Computed values

Q: What does DFT-r2SCAN give for trigonal Ta₃Co₄Ag [#156] (remark: doubtful: it includes the strain energy of another functional's geometry)?
A: The ΔE_f is 0.34 eV/atom.

Task: estimate the SevenNet-0+D3(BJ) (machine-learned potential) result for rhombohedral Ba₃Ga₂O₆ [#167].
Answer: ΔE_f -2.41 eV/atom

Q: What does r2SCAN+D3(BJ) give for VSn2S2Te2Se2 [C2/m] (remark: doubtful: it includes the strain energy of another functional's geometry)?
A: The ΔE_f is -0.43 eV/atom.

Task: estimate the DFT-PBEsol result for orthorhombic Cs₂Ag₂NiPdSe₄ [#25].
Answer: frequency of the lowest Γ-point optical mode (negative values denote imaginary frequencies) -54.83 cm-1

Task: estimate the DFT-PBEsol result for tetragonal CrPt₄Ni₃ [#139] (uniaxial [001] strain of -3.6%).
Answer: magnetic moment 0.42 μB/atom

Q: What does DFT (LDA) give for monoclinic CoPtPd₂Si₄ [#6]?
A: The density of states within about 0.2 eV of the Fermi energy is 0.268 states/eV per atom.

Task: estimate the DFT-PBEsol result for orthorhombic CoGaAl₂ [#63] ((010) biaxial strain, ε = -2%).
Answer: average volume per atom 13.5 A^3/atom

Q: What does DFT-PBEsol give for rhombohedral PdPt₂Sb₂ [#166]?
A: The average volume per atom is 19.5 A^3/atom.

Q: What does HSEsol+SOC give for trigonal Nb₄Ta₃Mo₂ [#164] (at a pressure of 6 GPa)?
A: The computed band gap E_g is 0.00 eV.

Q: What does DFT-HSE06 give for Cs2RhCl5 [P4/mmm] (remark: doubtful)?
A: The computed band gap E_g is 1.15 eV.

Q: What does TM give for tetragonal AuCuBi₂O₂Se₂ [#115]?
A: The computed band gap E_g is 0.25 eV.

Q: What does DFT-r2SCAN give for orthorhombic CaSi₂O₅ [#63] (remark: doubtful)?
A: The hole effective mass (harmonic mean over directions) is 1.591 m_0.

Task: estimate the DFT-HSE06 result for orthorhombic La₂OsRhSi₄ [#38] (remark: doubtful: it includes the strain energy of another functional's geometry).
Answer: ΔE_f -0.98 eV/atom

Q: What does AM05 give for Mg2CuAs2O8 [P-1]?
A: The magnetic moment is 0.08 μB/atom.

Task: estimate the MACE-MPA-0 (machine-learned potential) result for orthorhombic ordered MgS₀.₅Se₀.₅ [#59].
Answer: average volume per atom 19.3 A^3/atom

Q: What does DFT-r2SCAN give for rhombohedral CdHg₃Zn₃Te₇ [#160]?
A: The lattice parameter along the a axis is 4.502 Å, the cell length c is 77.63 Å, the ρ is 6.594 g/cm^3, the avg. NN distance r_NN is 2.728 Å, the shortest Cd–neighbor distance in the first coordination shell is 2.805 Å and the distance from Cd to its farthest first-shell neighbor is 2.820 Å.